Formula & Case & Method & Remark & Adsorption energy difference from the bare surface (positive if weaker) [eV] \\
\hline
SiH$_3$N(CH$_3$)$_2$* on Mo$_3$Si(110) (Si-terminated) with 7.4 Br per nm² pre-adsorbed & surface cell area 1.35 nm² & RPBE//rev-vdW-DF2 & the same calculation in rev-vdW-DF2 missed its lab check on clean surfaces; it binds differently on the clean surface & 1.27 \\
HI adsorbed on Ru(0001) with a precoverage of 2.9 CH$_2$CHCH$_2$ nm⁻² & surface cell area 1.02 nm² & optB88-vdW//rev-vdW-DF2 & the same calculation in rev-vdW-DF2 missed its lab check on clean surfaces; an adsorbed state may be short-lived & 0.07 \\